First-principles data

With PET-MAD-S 1.6 (machine-learned potential), we obtain for the AuBa$_6$Pt$_2$ (10-10) surface [P-31m] (t$_{film}$ = 20.5 Å) a surface energy of 0.6 J/m2.
With r2SCAN meta-GGA, we obtain for a neutral interstitial nitrogen atom in ordered NbS$_{0.5}$Se$_{1.5}$ [P-6m2] (36-site supercell, all Δμ = 0 relative to the elemental phases) (remark: doubtful: it includes the strain energy of another functional's geometry) a formation energy of 1.0 eV.
With r2SCAN meta-GGA, we obtain for the (10-10) surface of Ti2RuAl3 [P63/mmc] (13.2 Å film) a density of states within about 0.2 eV of the Fermi level of 0.971 states/eV per atom.
Calculations on BrLaO$_4$Sb$_2$ [P4/mmm] with r2SCAN meta-GGA yield a calculated band gap of 0.8 eV.
Calculations on AlGa$_2$Sb$_3$ [P31m] with r2SCAN meta-GGA yield a lattice constant a of 7.506 Å and a lattice constant c of 7.142 Å.
Calculations on an antimony-for-lithium substitution in LiNbO$_2$ [P6$_3$/mmc] (substitution level 1/8) with DFT-LDA yield a net spin moment of the cell of 1.999 μB and a largest spin moment on one atom of 0.496 μB.
Calculations on Br$_4$I$_2$Rb$_2$Ti [C2/m] with r2SCAN meta-GGA (remark: doubtful) yield an electron effective mass of 2.05 m_e.
With r2SCAN meta-GGA, we obtain for Mg substituting for Sn in fluorite-type PtSn2 [Fm-3m] (1 in 16) (remark: doubtful) a substitution energy of -1.2 eV.
With vdW-DF3-opt1, we obtain for the (100) surface of TiTa2W8 [C2/m] (15.6 Å film) (remark: doubtful: it includes the strain energy of another functional's geometry) a surface energy of 3.7 J/m2.
Calculations on the MgTe$_3$Zn$_2$ (0 1 0) surface [Cc] (t$_{film}$ = 19.8 Å) with r2SCAN meta-GGA yield an ionization potential of 5.6 eV.
Calculations on Mo$_3$Nb$_4$V$_2$ [P-3m1] with HSE06 hybrid DFT yield a density of states within about 0.2 eV of the Fermi level of 0.860 states/eV per atom.
Calculations on the (100) surface of NaAgIn2Te4 [I-42m] (6.4 Å film) with r2SCAN meta-GGA yield an ionization potential of 4.9 eV.